Simulation summary

GdZr4N5 (No. 129) by r²SCAN (remark: the magnetic order is undecided) -> max. atomic moment 6.86 Bohr magnetons, saturation magnetization 0.00 T, unsigned degree of spin polarisation at E_F 0.0 %, energy by which FM order is favored over the best competing order -1 meV per magnetic atom
DyB3O6 (P1) by r2SCAN+rVV10 -> crystal density 4.43 g/cm^3
MnOsAs (No. 189) by PBE -> max. atomic moment 3.43 Bohr magnetons, saturation magnetization 0.00 T, unsigned degree of spin polarisation at E_F 0.0 %, energy by which FM order is favored over the best competing order -20 meV per magnetic atom
LaCeTeF4 (No. 186) by a learned potential, quasi-harmonic to first order, on a structure that the potential relaxed and DFT didn't -> coefficient of linear thermal expansion parallel to c at 300 K (machine learning force field) 13.6 ppm/K
Mn4SnTe5 (No. 20) by r2SCAN+rVV10 -> net magnetization 0.5 μB/atom
HoZrS2 (No. 166) by PBE -> mean atomic volume 19 A^3/atom
RbRuIO6 (Imma) by r²SCAN -> largest altermagnetic splitting between spin-up and spin-down bands 0.26 eV, mean altermagnetic spin-splitting energy ⟨ΔE⟩ 0.038 eV, energy of the lowest non-altermagnetic order relative to the lowest altermagnetic order 2.8 meV per magnetic atom
Mg3BiN (Pm-3m) by r²SCAN -> r2SCAN-calculated ε_inf 11.93